Computed values

Compound & Theory & Remark & 0 K thermochemical threshold energy [eV] \\
\hline
dissociative (e,2e) ionization of gas-phase Rh(CO)(NH$_3$) to NH$_3$⁺ and neutral Rh(CO) & ωB97M-V//ωB97X-D3(BJ) & not checked against measurements & 11.37 \\